DFT results

[r2SCAN] Ba₃CrS₅ (P6₃/mcm): shear modulus = 25.2 GPa, Young's modulus = 63.9 GPa, Poisson ratio = 0.27, density = 4.62 g/cm³, hydrostatic bulk modulus = 45.8 GPa, universal anisotropy index = 0.09